{"formula": "Ba2SnSb2S6", "sg": "No. 147", "xc": "DFT-r2SCAN", "heat of formation [eV per atom]": -1.11}
{"formula": "NH4SnN2I3", "sg": "R3m", "case": "start: HSE06", "xc": "GW (G0W0@HSE06)", "calculated energy band gap [eV]": 3.62}
{"formula": "RaCd2P2", "sg": "No. 139", "xc": "DFT-r2SCAN", "ε∞ (r2SCAN)": 10.41}
{"formula": "KMo2Cl7", "sg": "No. 5", "xc": "DFT-r2SCAN", "mass density [g cm⁻³]": 3.18, "energy relative to competing phases [meV per atom]": 15, "E_coh per atom [eV per atom]": 3.54}